Relaxed structures from a DFT study of a Ga dangling bond (backed by three N) near the interface of SiO2 on the polar faces of GaN

They can include metastable forms and reference structures, such as a clean host or a free molecule. Learned potentials proposed many of the starting structures, and made any amorphous part.

A reaction's end (Ga79H8N76O73Si33, net moment 1 μB), relaxed in HSE06:
269
Lattice="11.4786 0 0 -0.4415 11.4701 0 0.483 -0.349 25.1699" pbc="T T T"
N 8.44 7.237 0.52
N 2.281 8.877 0.455
N 4.573 11.137 0.616
N 9.357 4.214 0.71
N 3.202 5.762 0.726
N 0.097 6.509 0.728
N 5.392 8.038 0.701
N 6.226 4.91 0.755
N 10.69 9.593 0.836
N 7.699 10.375 0.848
N 1.867 0.488 0.864
N 10.29 1.219 0.917
N 7.171 1.953 0.906
N 0.987 3.5 0.861
N 4.084 2.752 0.976
Ga 4.052 9.374 1.232
Ga 7.99 5.464 1.272
Ga 1.858 7.089 1.276
Ga 10.233 7.766 1.264
Ga 7.176 8.574 1.336
Ga 1.005 10.118 1.333
Ga 6.737 0.14 1.39
Ga 3.699 0.912 1.359
Ga 8.95 2.462 1.441
Ga 2.739 4.027 1.449
Ga 11.098 4.769 1.372
Ga 4.974 6.23 1.383
Ga 0.54 1.735 1.506
Ga 5.854 3.215 1.532
Ga 9.431 10.917 1.496
N 10.222 7.806 3.248
N 4.061 9.346 3.23
N 6.721 0.15 3.347
N 3.654 0.922 3.336
N 11.117 4.756 3.326
N 8.028 5.529 3.26
N 4.953 6.287 3.322
N 1.868 7.076 3.256
N 7.158 8.566 3.284
N 0.995 10.098 3.291
N 0.556 1.711 3.423
N 8.92 2.471 3.39
N 5.838 3.224 3.442
N 2.738 4.012 3.381
N 9.387 10.875 3.417
Ga 0.09 6.555 3.91
Ga 8.477 7.293 3.94
Ga 5.383 8.079 3.931
Ga 2.319 8.84 3.941
Ga 10.711 9.571 3.949
Ga 1.886 0.409 3.962
Ga 10.258 1.202 4.015
Ga 7.159 1.931 4.008
Ga 4.055 2.711 4.006
Ga 0.969 3.508 4.003
Ga 9.344 4.274 3.964
Ga 6.284 5.029 3.984
Ga 3.183 5.806 3.962
Ga 7.604 10.346 3.97
Ga 4.514 11.108 3.965
N 1.869 0.414 5.91
N 7.136 1.945 5.941
N 0.964 3.497 5.933
N 9.337 4.279 5.911
N 6.265 5.036 5.93
N 3.187 5.801 5.911
N 0.091 6.556 5.879
N 8.471 7.312 5.898
N 5.388 8.079 5.903
N 2.317 8.845 5.904
N 10.713 9.588 5.898
N 7.596 10.354 5.92
N 4.51 11.116 5.929
N 10.252 1.196 5.955
N 4.047 2.725 5.955
Ga 0.56 1.698 6.548
Ga 8.903 2.483 6.521
Ga 11.112 4.771 6.535
Ga 1.855 7.062 6.536
Ga 10.236 7.821 6.542
Ga 9.375 10.854 6.528
Ga 6.721 0.16 6.567
Ga 3.621 0.925 6.555
Ga 5.828 3.249 6.558
Ga 2.721 4.026 6.554
Ga 8.017 5.545 6.585
Ga 4.946 6.302 6.58
Ga 7.152 8.579 6.567
Ga 4.076 9.339 6.579
Ga 0.986 10.113 6.556
N 8.88 2.481 8.441
N 6.724 0.172 8.524
N 3.615 0.936 8.509
N 0.571 1.686 8.497
N 5.816 3.262 8.507
N 2.694 4.042 8.493
N 11.102 4.752 8.476
N 7.992 5.547 8.539
N 1.853 7.064 8.482
N 10.22 7.837 8.489
N 7.15 8.592 8.527
N 0.995 10.128 8.52
N 9.385 10.852 8.468
N 4.942 6.3 8.55
N 4.083 9.342 8.561
Ga 10.229 1.209 8.992
Ga 7.136 1.98 9.132
Ga 4.024 2.762 9.062
Ga 0.945 3.478 9.146
Ga 9.325 4.247 9.098
Ga 0.066 6.551 9.078
Ga 2.283 8.83 9.133
Ga 4.513 11.162 9.126
Ga 1.876 0.424 9.208
Ga 6.237 5.019 9.242
Ga 3.169 5.799 9.187
Ga 8.47 7.321 9.199
Ga 5.424 8.055 9.209
Ga 10.716 9.601 9.163
Ga 7.635 10.372 9.155
N 10.192 1.244 10.868
N 3.969 2.803 10.951
N 9.292 4.225 11.012
N 0.057 6.545 10.974
N 7.096 1.988 11.085
N 0.889 3.424 11.12
N 3.163 5.808 11.14
N 2.307 8.824 11.101
N 10.783 9.629 11.132
N 7.699 10.406 11.104
N 4.5 11.175 11.12
N 8.43 7.316 11.152
N 5.424 8.084 11.231
N 1.921 0.443 11.273
N 6.189 4.996 11.261
Ga 4.071 9.367 11.463
Ga 11.047 4.767 11.577
Ga 9.505 10.968 11.619
Ga 6.768 0.192 11.699
Ga 3.724 1.089 11.721
Ga 0.41 1.6 11.654
Ga 8.891 2.457 11.669
Ga 5.701 3.16 11.727
Ga 1.787 7.032 11.671
Ga 2.657 4.005 11.771
Ga 8.015 5.498 11.754
Ga 10.235 7.819 11.812
Ga 7.222 8.658 11.879
Ga 1.046 10.102 11.915
Ga 4.89 6.299 11.959
O 10.998 0.338 13.126
O 4.861 2.11 13.217
H 2.617 3.969 13.306
O 9.054 2.054 13.437
O 10.953 5.078 13.368
O 6.678 -0.019 13.462
O 8.295 5.219 13.512
N 1.26 6.936 13.544
H 0.45 6.288 13.562
O 7.297 9.017 13.667
O 1.558 9.743 13.658
O 4.82 6.357 13.802
H 0.963 7.853 13.862
Si 9.903 0.941 14.228
H 1.9 6.537 14.223
Si 9.67 5.247 14.32
Si 7.079 10.449 14.387
O 8.542 11.149 14.699
Si 4.941 2.466 14.822
O 6.103 3.608 14.937
O 3.295 8.114 14.947
Si 2.47 9.52 14.965
O 3.584 10.686 14.978
O 9.755 6.63 15.215
Si 4.058 6.694 15.178
O 3.478 2.986 15.292
O 9.828 4.069 15.396
O 2.858 5.56 15.388
O 10.728 1.602 15.456
O 6.147 10.345 15.727
O 5.362 1.254 15.79
O 0.923 3.623 15.782
Si 2.477 4.068 15.955
Si 4.76 11.13 16.011
Si 10.889 3.092 16.088
O 7.494 5.702 16.066
Si 6.847 4.205 16.252
O 1.576 9.509 16.295
Si 8.679 6.795 16.411
O 4.915 6.771 16.572
O 8.338 8.379 16.627
O 7.861 3.12 16.878
O 10.56 9.821 16.88
O 5.667 4.406 17.349
O 2.707 4.111 17.524
Si 9.085 9.538 17.498
Si 0.554 9.557 17.523
O 4.239 10.794 17.502
O 10.393 3.061 17.646
O 8.151 10.847 17.72
Si 5.369 5.901 17.895
O 9.237 6.34 17.865
Si 8.84 3.046 18.175
O 0.599 8.147 18.34
O 0.982 10.778 18.511
O 6.715 6.366 18.705
Si 2.827 4.853 18.933
O 4.141 5.811 18.938
Si 4.891 -0.228 19.045
Si 8.031 0.17 19.042
O 8.565 1.684 18.975
O 9.439 9.083 19.018
Si 8.246 5.885 19.071
O 6.446 0.138 19.173
O 8.44 4.276 19.165
O 1.531 5.777 19.198
O 4.049 1.131 19.314
Si 1.05 7.257 19.624
Si 1.22 -0.163 20.037
O 2.959 3.63 19.954
O 4.017 10.008 20.023
O 1.682 1.37 20.267
Si 3.158 2.074 20.295
O 2.313 7.992 20.298
Si 9.492 10.013 20.352
O 8.158 10.908 20.374
O 10.707 11.075 20.406
O 8.69 6.567 20.456
O 11.302 7.047 20.679
Si 2.873 9.349 20.972
O 1.664 10.419 21.046
Si 9.842 7.303 21.319
O 9.61 8.894 21.488
O 3.95 2.187 21.691
O 5.346 0.052 22.356
O 3.241 8.951 22.507
Si 4.823 1.483 22.829
O 9.667 6.737 22.851
O 5.737 8.97 23.421
O 4.915 4.504 23.511
O 1.119 7.661 23.531
O 6.023 2.26 23.595
O 9.77 2.251 23.629
O 8.35 4.426 23.645
O 11.059 4.598 23.561
O 2.324 5.065 23.569
O 6.973 6.586 23.67
O 7.775 -0.232 23.823
O 1.109 1.203 23.752
O 4.271 6.932 23.819
Si 2.276 8.719 23.809
O 8.333 8.657 23.813
Ga 5.593 10.706 23.796
O 9.897 10.677 23.842
Ga 0.757 5.91 23.941
Si 8.526 7.073 23.948
O 1.626 10.216 23.891
O 3.688 1.037 23.968
Ga 6.591 4.024 23.975
Ga 10.842 0.915 24.114
Si 9.779 3.788 24.058
Si 3.77 5.406 24.101
Si 5.731 7.574 24.102
Si 2.297 0.292 24.277
Si 8.434 10.185 24.251
H 1.48 3.098 25.009
H 11.12 9.366 24.991
H 7.623 1.571 25.052
H 4.646 2.425 25.132

A reaction's end (Ga79H8N76O73Si33, net moment 1 μB), relaxed in HSE06:
269
Lattice="11.4786 0 0 -0.4415 11.4701 0 0.483 -0.349 25.1699" pbc="T T T"
N 2.297 8.883 0.445
N 8.455 7.244 0.512
N 4.589 11.146 0.608
N 9.374 4.221 0.703
N 6.241 4.917 0.746
N 3.217 5.769 0.72
N 0.112 6.516 0.722
N 5.407 8.045 0.694
N 10.706 9.601 0.827
N 7.715 10.382 0.841
N 1.885 0.496 0.854
N 10.306 1.227 0.908
N 7.188 1.961 0.898
N 1.004 3.508 0.853
N 4.101 2.76 0.968
Ga 4.068 9.382 1.223
Ga 8.006 5.471 1.264
Ga 1.874 7.096 1.268
Ga 10.25 7.774 1.256
Ga 7.192 8.581 1.328
Ga 1.023 10.126 1.323
Ga 6.754 0.148 1.382
Ga 3.716 0.92 1.351
Ga 8.967 2.47 1.434
Ga 2.756 4.034 1.443
Ga 11.114 4.776 1.365
Ga 4.99 6.237 1.376
Ga 0.557 1.743 1.497
Ga 5.871 3.223 1.524
Ga 9.448 10.925 1.488
N 1.887 7.086 3.248
N 10.24 7.816 3.241
N 4.079 9.356 3.221
N 6.74 0.161 3.339
N 3.672 0.932 3.328
N 11.135 4.766 3.319
N 8.046 5.538 3.252
N 4.972 6.296 3.315
N 7.176 8.575 3.277
N 1.014 10.109 3.281
N 0.574 1.722 3.414
N 8.938 2.482 3.382
N 5.857 3.234 3.435
N 2.756 4.021 3.374
N 9.405 10.886 3.409
Ga 0.109 6.565 3.901
Ga 8.495 7.303 3.932
Ga 5.401 8.088 3.923
Ga 2.337 8.85 3.932
Ga 10.73 9.582 3.939
Ga 1.904 0.42 3.953
Ga 10.276 1.213 4.008
Ga 7.178 1.941 4.002
Ga 4.074 2.722 3.999
Ga 0.987 3.518 3.996
Ga 9.363 4.284 3.958
Ga 6.303 5.039 3.978
Ga 3.201 5.815 3.955
Ga 7.622 10.356 3.961
Ga 4.533 11.118 3.955
N 1.888 0.427 5.901
N 10.271 1.21 5.948
N 7.158 1.958 5.935
N 4.069 2.738 5.948
N 0.983 3.51 5.927
N 9.359 4.292 5.906
N 6.288 5.047 5.924
N 3.207 5.813 5.904
N 0.111 6.567 5.87
N 8.49 7.322 5.89
N 5.408 8.089 5.895
N 2.336 8.857 5.895
N 10.733 9.601 5.888
N 7.615 10.366 5.911
N 4.531 11.128 5.92
Ga 3.641 0.937 6.545
Ga 0.58 1.712 6.541
Ga 8.925 2.498 6.519
Ga 2.74 4.038 6.547
Ga 11.133 4.785 6.531
Ga 1.874 7.074 6.528
Ga 10.256 7.833 6.528
Ga 1.007 10.127 6.545
Ga 9.395 10.868 6.518
Ga 6.741 0.172 6.558
Ga 5.85 3.261 6.552
Ga 8.039 5.556 6.583
Ga 4.967 6.312 6.574
Ga 7.172 8.59 6.558
Ga 4.096 9.35 6.568
N 8.904 2.501 8.441
N 6.746 0.186 8.514
N 3.638 0.95 8.497
N 0.593 1.704 8.491
N 5.841 3.276 8.502
N 2.715 4.054 8.485
N 11.127 4.772 8.474
N 8.019 5.558 8.539
N 4.965 6.309 8.545
N 1.874 7.077 8.475
N 10.241 7.854 8.472
N 7.17 8.604 8.518
N 4.103 9.354 8.549
N 1.018 10.145 8.506
N 9.404 10.87 8.456
Ga 10.251 1.225 8.984
Ga 7.159 1.992 9.126
Ga 4.047 2.775 9.051
Ga 0.966 3.497 9.144
Ga 9.357 4.263 9.111
Ga 0.084 6.573 9.072
Ga 2.304 8.845 9.12
Ga 10.736 9.617 9.144
Ga 7.656 10.385 9.145
Ga 4.534 11.175 9.113
Ga 1.899 0.44 9.196
Ga 6.265 5.032 9.24
Ga 3.19 5.811 9.177
Ga 8.495 7.338 9.187
Ga 5.442 8.067 9.197
N 10.218 1.26 10.86
N 3.996 2.817 10.938
N 9.34 4.242 11.031
N 0.064 6.589 10.971
N 7.122 1.999 11.079
N 0.913 3.449 11.119
N 3.175 5.82 11.13
N 8.469 7.339 11.131
N 2.327 8.839 11.089
N 10.798 9.643 11.095
N 7.721 10.418 11.094
N 4.52 11.187 11.101
N 5.44 8.09 11.219
N 1.941 0.459 11.261
N 6.226 5.012 11.268
Ga 4.092 9.381 11.453
Ga 0.435 1.62 11.637
Ga 11.093 4.809 11.616
Ga 9.527 10.98 11.603
Ga 6.788 0.202 11.693
Ga 3.748 1.101 11.712
Ga 8.918 2.469 11.668
Ga 5.726 3.171 11.715
Ga 1.801 7.051 11.651
Ga 2.685 4.015 11.765
Ga 8.06 5.525 11.755
Ga 10.256 7.854 11.78
Ga 7.242 8.662 11.856
Ga 1.052 10.114 11.893
Ga 4.905 6.306 11.95
O 10.993 0.323 13.12
O 4.875 2.087 13.192
H 2.671 3.955 13.297
H 10.29 7.994 13.318
O 6.662 -0.063 13.447
O 9.037 2.021 13.428
O 11.115 5.198 13.394
O 8.437 5.317 13.501
N 1.329 6.909 13.531
O 7.297 8.982 13.647
O 1.52 9.734 13.627
O 4.789 6.323 13.79
H 0.574 7.47 13.917
Si 9.888 0.908 14.22
H 1.654 6.202 14.191
Si 9.806 5.301 14.324
Si 7.07 10.409 14.372
O 8.528 11.114 14.684
Si 4.96 2.426 14.8
O 6.121 3.575 14.906
O 3.186 8.033 14.901
Si 2.417 9.473 14.928
O 3.58 10.599 14.952
Si 3.991 6.641 15.149
O 3.498 2.933 15.285
O 9.889 4.045 15.322
O 9.846 6.617 15.309
O 2.815 5.485 15.363
O 10.693 1.555 15.468
O 5.367 1.196 15.748
O 6.136 10.29 15.709
O 0.94 3.521 15.781
Si 2.481 3.993 15.952
O 7.506 5.699 16.034
Si 4.745 11.074 15.982
Si 10.887 3.05 16.074
Si 6.857 4.202 16.214
O 1.549 9.498 16.274
Si 8.69 6.777 16.424
O 4.852 6.74 16.545
O 8.328 8.359 16.617
O 7.875 3.125 16.842
O 10.54 9.816 16.868
O 5.666 4.395 17.302
O 2.712 4.06 17.52
Si 0.535 9.546 17.507
Si 9.066 9.526 17.483
O 4.222 10.769 17.479
O 10.38 3.063 17.63
O 8.127 10.831 17.701
Si 5.341 5.878 17.864
O 9.213 6.325 17.888
Si 8.827 3.039 18.157
O 0.584 8.136 18.322
O 0.968 10.765 18.497
O 6.683 6.348 18.683
O 8.545 1.671 18.944
Si 2.807 4.823 18.92
O 4.126 5.773 18.92
Si 4.87 -0.244 19.02
Si 8.01 0.157 19.02
O 9.42 9.072 19.003
Si 8.208 5.866 19.076
O 6.424 0.123 19.153
O 8.405 4.255 19.158
O 1.513 5.757 19.163
O 4.03 1.118 19.288
Si 1.031 7.236 19.599
Si 1.204 -0.186 20.027
O 2.924 3.611 19.955
O 3.993 9.996 20.001
O 1.677 1.341 20.274
Si 3.149 2.055 20.285
O 2.3 7.961 20.28
Si 9.473 10.003 20.335
O 8.14 10.9 20.355
O 10.689 11.065 20.39
O 8.654 6.548 20.463
O 11.278 7.026 20.65
Si 2.856 9.323 20.951
O 1.636 10.378 21.031
Si 9.823 7.289 21.301
O 9.592 8.881 21.469
O 3.963 2.176 21.667
O 5.356 0.05 22.349
O 3.242 8.933 22.483
Si 4.837 1.485 22.814
O 9.671 6.736 22.84
O 5.743 8.976 23.415
O 4.926 4.506 23.505
O 1.122 7.671 23.528
O 6.039 2.265 23.574
O 9.786 2.256 23.621
O 8.363 4.428 23.638
O 11.072 4.605 23.553
O 2.336 5.074 23.563
O 1.124 1.208 23.742
O 6.984 6.591 23.664
O 7.791 -0.227 23.814
O 4.285 6.936 23.813
Si 2.288 8.721 23.796
O 8.344 8.662 23.808
Ga 5.608 10.712 23.789
O 9.912 10.681 23.833
Ga 0.768 5.918 23.934
Si 8.537 7.078 23.942
O 1.655 10.225 23.877
O 3.703 1.053 23.957
Si 9.793 3.793 24.05
Ga 6.604 4.028 23.965
Ga 10.857 0.92 24.105
Si 3.783 5.411 24.095
Si 5.744 7.58 24.096
Si 8.449 10.19 24.244
Si 2.316 0.302 24.267
H 7.641 1.579 25.044
H 1.498 3.107 25.001
H 11.136 9.373 24.983
H 4.66 2.433 25.124

A reaction's end (Ga79H8N76O73Si33, net moment 1 μB), relaxed in r2SCAN:
269
Lattice="11.4786 0 0 -0.4415 11.4701 0 0.483 -0.349 25.1699" pbc="T T T"
N 2.308 8.903 0.428
N 8.469 7.262 0.519
N 4.609 11.172 0.592
N 9.392 4.24 0.698
N 6.261 4.941 0.735
N 3.233 5.792 0.717
N 0.124 6.534 0.719
N 5.424 8.072 0.684
N 1.904 0.52 0.843
N 1.025 3.531 0.846
N 10.725 9.624 0.822
N 7.738 10.411 0.831
N 10.33 1.245 0.901
N 7.212 1.985 0.884
N 4.126 2.786 0.957
Ga 4.084 9.407 1.208
Ga 3.738 0.945 1.338
Ga 8.026 5.489 1.269
Ga 1.889 7.119 1.26
Ga 10.267 7.796 1.255
Ga 7.211 8.609 1.327
Ga 1.043 10.149 1.319
Ga 6.775 0.173 1.372
Ga 8.992 2.49 1.432
Ga 2.777 4.057 1.44
Ga 11.132 4.796 1.365
Ga 5.011 6.261 1.368
Ga 0.579 1.766 1.493
Ga 5.898 3.248 1.517
Ga 9.469 10.948 1.489
N 1.916 7.114 3.239
N 10.271 7.845 3.242
N 4.111 9.384 3.21
N 6.776 0.191 3.333
N 3.704 0.961 3.318
N 11.165 4.792 3.322
N 8.081 5.563 3.257
N 5.007 6.322 3.309
N 7.211 8.604 3.276
N 1.043 10.138 3.278
N 0.605 1.752 3.413
N 8.974 2.508 3.382
N 5.895 3.261 3.43
N 2.787 4.049 3.373
N 9.438 10.915 3.412
Ga 1.937 0.452 3.949
Ga 3.236 5.848 3.947
Ga 0.141 6.594 3.901
Ga 8.529 7.329 3.938
Ga 5.435 8.117 3.917
Ga 2.371 8.879 3.924
Ga 10.761 9.609 3.944
Ga 4.568 11.147 3.946
Ga 10.311 1.242 4.016
Ga 7.216 1.97 4.005
Ga 4.112 2.75 3.991
Ga 1.018 3.547 4.001
Ga 9.396 4.309 3.969
Ga 6.339 5.067 3.981
Ga 7.656 10.384 3.965
N 1.93 0.466 5.901
N 7.213 1.992 5.942
N 4.122 2.773 5.939
N 1.025 3.546 5.937
N 9.403 4.32 5.923
N 6.338 5.079 5.929
N 3.255 5.853 5.895
N 0.157 6.603 5.868
N 8.537 7.349 5.901
N 5.459 8.121 5.887
N 2.382 8.89 5.885
N 10.773 9.634 5.896
N 7.663 10.396 5.917
N 4.579 11.162 5.909
N 10.318 1.245 5.96
Ga 3.691 0.973 6.531
Ga 8.976 2.527 6.549
Ga 2.796 4.076 6.532
Ga 11.175 4.83 6.542
Ga 1.92 7.11 6.53
Ga 10.304 7.862 6.541
Ga 1.056 10.158 6.537
Ga 9.439 10.906 6.532
Ga 6.789 0.205 6.56
Ga 0.624 1.748 6.555
Ga 5.902 3.293 6.557
Ga 8.087 5.584 6.603
Ga 5.016 6.347 6.572
Ga 7.22 8.619 6.566
Ga 4.145 9.382 6.558
N 6.806 0.222 8.513
N 3.699 0.993 8.48
N 0.648 1.754 8.524
N 8.971 2.529 8.484
N 5.908 3.309 8.508
N 2.789 4.102 8.464
N 11.176 4.835 8.489
N 5.029 6.348 8.54
N 1.93 7.118 8.475
N 10.302 7.885 8.489
N 7.233 8.631 8.531
N 4.168 9.388 8.528
N 1.076 10.179 8.495
N 9.456 10.917 8.476
N 8.082 5.585 8.57
Ga 10.309 1.254 9.042
Ga 4.109 2.817 9.047
Ga 1.041 3.586 9.105
Ga 0.163 6.627 9.124
Ga 2.375 8.881 9.129
Ga 10.793 9.658 9.132
Ga 4.59 11.208 9.101
Ga 1.975 0.466 9.165
Ga 7.215 2.02 9.151
Ga 9.423 4.294 9.158
Ga 3.251 5.86 9.182
Ga 8.558 7.368 9.209
Ga 5.495 8.103 9.204
Ga 7.704 10.417 9.157
Ga 6.316 5.069 9.254
N 4.064 2.855 10.929
N 10.333 1.283 10.961
N 0.157 6.652 11.042
N 7.19 2.018 11.113
N 1.01 3.582 11.077
N 9.42 4.254 11.09
N 3.258 5.862 11.111
N 2.413 8.91 11.074
N 10.857 9.676 11.066
N 7.764 10.442 11.102
N 4.581 11.239 11.062
N 8.554 7.37 11.175
N 5.502 8.124 11.233
N 2.008 0.505 11.266
N 6.289 5.047 11.283
Ga 0.602 1.774 11.428
Ga 4.169 9.441 11.475
Ga 6.83 0.219 11.722
Ga 3.823 1.138 11.72
Ga 8.984 2.476 11.745
Ga 5.787 3.202 11.717
Ga 11.171 4.882 11.68
Ga 10.351 7.911 11.728
Ga 9.56 10.978 11.655
Ga 2.785 4.09 11.769
Ga 8.116 5.542 11.778
Ga 1.115 10.135 11.849
Ga 1.921 7.11 11.86
Ga 7.281 8.687 11.857
Ga 4.946 6.339 11.977
O 4.893 2.02 13.177
O 10.678 -0.146 13.344
H 2.752 3.931 13.282
O 8.926 1.83 13.449
O 11.121 5.306 13.447
O 6.063 11.157 13.401
O 8.429 5.335 13.537
N 10.253 8.412 13.643
O 1.357 9.654 13.602
O 7.408 8.909 13.686
O 4.778 6.307 13.808
H 10.657 9.342 13.788
H 9.268 8.469 13.934
Si 9.705 0.718 14.332
H 10.71 7.772 14.287
Si 9.804 5.222 14.357
Si 6.922 10.276 14.437
Si 4.91 2.341 14.794
O 6.065 3.498 14.904
O 3.065 7.965 14.887
Si 2.277 9.383 14.893
O 3.398 10.563 14.916
O 8.219 11.11 14.969
Si 3.869 6.568 15.123
O 9.838 3.874 15.221
O 3.44 2.83 15.266
O 2.738 5.387 15.3
O 9.825 6.462 15.442
O 10.596 1.407 15.507
O 5.328 1.079 15.706
O 0.875 3.38 15.742
O 5.895 10.059 15.686
Si 2.406 3.914 15.903
Si 4.58 10.972 15.955
Si 10.823 2.919 16.054
O 7.435 5.615 16.059
Si 6.775 4.122 16.227
O 1.406 9.439 16.242
O 4.732 6.655 16.543
Si 8.612 6.673 16.488
O 8.25 8.267 16.595
O 7.803 3.045 16.841
O 10.415 9.776 16.857
O 5.575 4.309 17.304
O 2.627 3.983 17.48
Si 0.421 9.515 17.496
Si 8.944 9.458 17.477
O 4.055 10.72 17.461
O 10.304 3.013 17.61
O 7.962 10.727 17.701
Si 5.229 5.797 17.86
O 9.118 6.267 17.964
Si 8.755 2.963 18.159
O 0.474 8.113 18.326
O 0.86 10.741 18.479
O 6.576 6.258 18.703
O 8.482 1.581 18.931
Si 2.685 4.75 18.881
O 4.02 5.679 18.924
Si 7.884 0.088 19.014
O 9.307 8.999 18.993
Si 4.294 11.199 18.992
O 6.293 0.101 19.12
O 1.395 5.704 19.087
Si 8.097 5.78 19.128
O 3.903 1.097 19.25
O 8.314 4.166 19.174
Si 0.945 7.179 19.57
O 2.743 3.55 19.941
Si 1.089 -0.259 20.031
O 3.863 9.978 19.984
O 1.597 1.245 20.348
Si 3.045 2.01 20.289
O 2.241 7.864 20.253
Si 9.355 9.944 20.322
O 8.001 10.816 20.35
O 10.557 11.026 20.358
O 8.557 6.461 20.518
O 11.2 6.967 20.633
Si 2.754 9.248 20.922
O 1.472 10.232 21.011
Si 9.755 7.232 21.3
O 9.505 8.826 21.457
O 3.935 2.168 21.628
O 5.34 0.05 22.319
O 3.206 8.894 22.444
Si 4.836 1.499 22.776
O 9.672 6.718 22.858
O 5.737 8.995 23.393
O 6.062 2.269 23.517
O 4.915 4.487 23.513
O 11.09 4.599 23.539
O 1.08 7.704 23.535
O 9.785 2.256 23.62
O 8.37 4.428 23.625
O 2.333 5.106 23.557
O 1.138 1.236 23.724
O 6.991 6.601 23.66
O 7.805 -0.212 23.785
O 4.302 6.941 23.798
Si 2.274 8.736 23.781
O 8.35 8.673 23.813
Ga 5.618 10.737 23.765
O 9.933 10.691 23.804
O 3.717 1.091 23.947
Ga 0.756 5.939 23.927
O 1.68 10.256 23.852
Si 9.802 3.798 24.042
Ga 6.611 4.031 23.951
Si 8.543 7.088 23.953
Ga 10.875 0.931 24.097
Si 3.786 5.423 24.091
Si 5.753 7.6 24.084
Si 8.467 10.209 24.228
Si 2.332 0.331 24.254
H 7.674 1.605 25.027
H 1.517 3.136 24.992
H 11.152 9.39 24.974
H 4.675 2.466 25.111
